First-principles data

Formula; Case; Theory; Remark; Result
aqueous cleavage of the Ge-Ge bond of GeH-Ge at a corner of a ten-atom cage cut from germanium and capped with H, as on a (111) face (a cluster model of germanium) by F⁻; reactants plus 3 explicit H2O, etchant conc. 1 M, direct non-adduct route; ωB97M-V/SMD//B3LYP-D4; "this method missed its lab check; the change with temperature is unreliable; ωB97M-V's barriers for Ge and SiGe are far above those from measured etch rates"; "Gibbs energy of activation at 80 °C taken as the largest increase from the reactants or any preceding minimum 170.8 kJ/mol; log10 of the pseudo-first-order Eyring rate constant per bond in s⁻¹ at 80 °C and 1 mol/L etchant -12.4"
the aqueous cleavage of the Ge-N bond of GeF3-NHGe(OH)3 (a cluster model of the oxidised surface of a nitride of Ge) by HF2⁻; 3 further explicit waters, etchant at 1 mol/L, associative path; ωB97M-V/SMD//B3LYP-D4; "this method missed its lab check; the change with temperature is unreliable"; "Gibbs energy of activation at 80 °C taken as the largest increase from the reactants or any preceding minimum 47.6 kJ/mol; log10 of the pseudo-first-order Eyring rate constant per bond in s⁻¹ at 80 °C and 1 mol/L etchant 5.8"
the aqueous cleavage of the Si-O bond of SiF3-OZr(OH)3 (a cluster model of a silicate of Zr) by acid hydrolysis with H3O⁺; 3 further explicit waters, etchant at 1 mol/L, associative path; ωB97M-V/SMD//B3LYP-D4; "this method missed its lab check; the change with temperature is unreliable; the metal has fewer neighbors than in many solids, so may react far more easily than its film; the metal may hold too few waters; forms with a further bridge, which can be much lower, were left out"; "Gibbs energy of activation at 80 °C taken as the largest increase from the reactants or any preceding minimum 60.1 kJ/mol; log10 of the pseudo-first-order Eyring rate constant per bond in s⁻¹ at 80 °C and 1 mol/L etchant 4.0; Gibbs energy of activation at 160 °C taken as the largest increase from the reactants or any preceding minimum 64.7 kJ/mol; log10 of the pseudo-first-order Eyring rate constant per bond in s⁻¹ at 160 °C and 1 mol/L etchant 5.2"
the aqueous cleavage of the Ti-N bond of Ti(OH)3-NHTi(OH)3 (a cluster model of the oxidised surface of a nitride of Ti) by HF2⁻ with NH4⁺; 3 further explicit waters, etchant at 1 mol/L, its parts already together, a path on which the metal first binds the new group; ωB97M-V/SMD//B3LYP-D4; "this method missed its lab check; the change with temperature is unreliable; rough, as its top isn't a saddle; the metal has fewer neighbors than in many solids, so may react far more easily than its film; the metal may hold too few waters; ωB97M-V's barriers on metals are below measured ones; forms with a further bridge, which can be much lower, were left out"; "Gibbs energy of activation at 80 °C taken as the largest increase from the reactants or any preceding minimum 24.0 kJ/mol; log10 of the Eyring rate constant per bond (s⁻¹) at 80 °C and 1 M preassociated etchant 9.3"
Si–O bond cleavage in Si(OH)₃-OSi(OSiH₃)₃ (a cluster model of SiO₂) by H₃PO₄ in aqueous solution; 3 additional explicit water molecules, 1 M etchant, associative mechanism; ωB97M-V/SMD//B3LYP-D4; "this method missed its lab check; the change with temperature is unreliable"; "Gibbs energy of activation at 80 °C taken as the largest increase from the reactants or any preceding minimum 76.5 kJ/mol; log10 of the pseudo-first-order Eyring rate constant per bond in s⁻¹ at 80 °C and 1 mol/L etchant 1.6; Gibbs energy of activation at 160 °C taken as the largest increase from the reactants or any preceding minimum 94.2 kJ/mol; log10 of the pseudo-first-order Eyring rate constant per bond in s⁻¹ at 160 °C and 1 mol/L etchant 1.6"
aqueous cleavage of the B-O bond of B(OH)F-OSi(OH)3 (a cluster model of borosilicate glass) by F⁻ with NH4⁺; reactants plus 3 explicit H2O, preformed etchant complex conc. 1 M, associative mechanism; ωB97M-V/SMD//B3LYP-D4; "this method missed its lab check; the change with temperature is unreliable; rough, as its top isn't a saddle"; "Gibbs energy of activation at 80 °C taken as the largest increase from the reactants or any preceding minimum 79.4 kJ/mol; log10 of the Eyring rate constant per bond (s⁻¹) at 80 °C and 1 M preassociated etchant 1.1"
aqueous cleavage of the Si-Si bond of SiH(OSiH3)(SiH3)-SiH3 (a cluster model of silicon's native oxide) by water (helped by NH3); 3 additional explicit water molecules, 1 M etchant, associative mechanism; ωB97M-V/SMD//B3LYP-D4; "this method missed its lab check; the change with temperature is unreliable"; "Gibbs energy of activation at 80 °C taken as the largest increase from the reactants or any preceding minimum 63.2 kJ/mol; log10 of the pseudo-first-order Eyring rate constant per bond in s⁻¹ at 80 °C and 1 mol/L etchant 3.5"
H₃O⁺-driven hydrolytic Si–C bond breaking in aqueous solution for Si(OH)₃–C₆H₅, a cluster model of an unexposed or plasma-treated low-k film; reactants plus 3 explicit H2O, etchant conc. 1 M, direct non-adduct route; ωB97M-V/SMD//B3LYP-D4; "this method missed its lab check; the change with temperature is unreliable; probably too high, as the hydronium must stay beside the bond"; "Gibbs energy of activation at 80 °C taken as the largest increase from the reactants or any preceding minimum 141.2 kJ/mol; log10 of the pseudo-first-order Eyring rate constant per bond in s⁻¹ at 80 °C and 1 mol/L etchant -8.0; Gibbs energy of activation at 160 °C taken as the largest increase from the reactants or any preceding minimum 157.6 kJ/mol; log10 of the pseudo-first-order Eyring rate constant per bond in s⁻¹ at 160 °C and 1 mol/L etchant -6.1"
aqueous oxidation of the Si-Si bond of SiH-Si at a corner of a ten-atom cage cut from silicon and capped with H, as on a (111) face (a cluster model of silicon) by peracetic acid with HF; 1 mol dm⁻³ preassociated etchant, 3 further water molecules treated explicitly, oxidation in more than one elementary step; ωB97M-V/SMD//B3LYP-D4; "this method missed its lab check; the change with temperature is unreliable"; "Gibbs energy of activation at 80 °C taken as the largest increase from the reactants or any preceding minimum 128.7 kJ/mol; log10 of the Eyring rate constant per bond (s⁻¹) at 80 °C and 1 M preassociated etchant -6.2"
HF₂⁻ attack on a WO₂(OH)-OWO₂OH cluster representing WO₃ with W–O bond rupture in aqueous medium; 1 further explicit water, etchant at 1 M, pathway in which the metal is attacked first by the new group; ωB97M-V/SMD//B3LYP-D4; "this method missed its lab check; the change with temperature is unreliable; the metal has fewer neighbors than in many solids, so may react far more easily than its film; the metal may hold too few waters; with so few waters the barrier may be far off; ωB97M-V's barriers on metals are below measured ones; forms with a further bridge, which can be much lower, were left out"; "Gibbs energy of activation at 80 °C taken as the largest increase from the reactants or any preceding minimum 38.8 kJ/mol; log10 of the pseudo-first-order Eyring rate constant per bond in s⁻¹ at 80 °C and 1 mol/L etchant 7.1"
HF₂⁻ attack on a Ge(OGeH₃)(OH)₂-OGeH₃ cluster representing GeO₂ with Ge–O bond rupture in aqueous medium; 3 additional explicit water molecules, 1 M etchant, associative mechanism; ωB97M-V/SMD//B3LYP-D4; "this method missed its lab check; the change with temperature is unreliable"; "Gibbs energy of activation at 80 °C taken as the largest increase from the reactants or any preceding minimum 41.6 kJ/mol; log10 of the pseudo-first-order Eyring rate constant per bond in s⁻¹ at 80 °C and 1 mol/L etchant 6.7"
H₃PO₄-mediated Si–O bond cleavage of Si(OH)₃-OH in water; 4 additional explicit water molecules, 1 M etchant, associative mechanism; ωB97M-V/SMD//B3LYP-D4; "this method missed its lab check; the change with temperature is unreliable"; "Gibbs energy of activation at 80 °C taken as the largest increase from the reactants or any preceding minimum 79.1 kJ/mol; log10 of the pseudo-first-order Eyring rate constant per bond in s⁻¹ at 80 °C and 1 mol/L etchant 1.2; Gibbs energy of activation at 160 °C taken as the largest increase from the reactants or any preceding minimum 96.1 kJ/mol; log10 of the pseudo-first-order Eyring rate constant per bond in s⁻¹ at 160 °C and 1 mol/L etchant 1.4"
wet-etch reaction in which aqueous OH⁻ breaks the Si-Si bond of silicon modeled as a SiF₃-SiH₂OH cluster; 3 additional explicit water molecules, 1 M etchant, associative mechanism; ωB97M-V/SMD//B3LYP-D4; "this method missed its lab check; the change with temperature is unreliable"; "Gibbs energy of activation at 80 °C taken as the largest increase from the reactants or any preceding minimum 96.4 kJ/mol; log10 of the pseudo-first-order Eyring rate constant per bond in s⁻¹ at 80 °C and 1 mol/L etchant -1.4"
BN cluster model B(NH₂)₂–NHB(NH₂)₂ undergoing B–N bond cleavage by HF (aq); 3 additional explicit water molecules, 1 M etchant, associative mechanism; ωB97M-V/SMD//B3LYP-D4; "this method missed its lab check; the change with temperature is unreliable; probably overstates the barrier, as another protonated group would leave first"; "Gibbs energy of activation at 80 °C taken as the largest increase from the reactants or any preceding minimum 45.6 kJ/mol; log10 of the pseudo-first-order Eyring rate constant per bond in s⁻¹ at 80 °C and 1 mol/L etchant 6.1"
aqueous cleavage of the Sn-O bond of Sn(OH)3-OSn(OH)2CH3 (a cluster model of a tin-oxo resist) by F⁻; with 3 extra explicit water molecules and 1 M etchant, route where the new group first attaches to the metal; ωB97M-V/SMD//B3LYP-D4; "this method missed its lab check; the change with temperature is unreliable; the metal has fewer neighbors than in many solids, so may react far more easily than its film; the metal may hold too few waters; ωB97M-V's barriers on metals are below measured ones; forms with a further bridge, which can be much lower, were left out"; "Gibbs energy of activation at 80 °C taken as the largest increase from the reactants or any preceding minimum 41.0 kJ/mol; log10 of the pseudo-first-order Eyring rate constant per bond in s⁻¹ at 80 °C and 1 mol/L etchant 6.8"
Si–N bond rupture upon H₃PO₄ attack on the silicon nitride model compound Si(OH)₃-NH₂ in aqueous media; etchant at 1 mol/L, no additional explicit waters, associative path; ωB97M-V/SMD//B3LYP-D4; "this method missed its lab check; the change with temperature is unreliable; ωB97M-V's Si-N barriers are far below those from measured etch rates"; "Gibbs energy of activation at 80 °C taken as the largest increase from the reactants or any preceding minimum 20.2 kJ/mol; log10 of the pseudo-first-order Eyring rate constant per bond in s⁻¹ at 80 °C and 1 mol/L etchant 9.9; Gibbs energy of activation at 160 °C taken as the largest increase from the reactants or any preceding minimum 17.8 kJ/mol; log10 of the pseudo-first-order Eyring rate constant per bond in s⁻¹ at 160 °C and 1 mol/L etchant 10.8"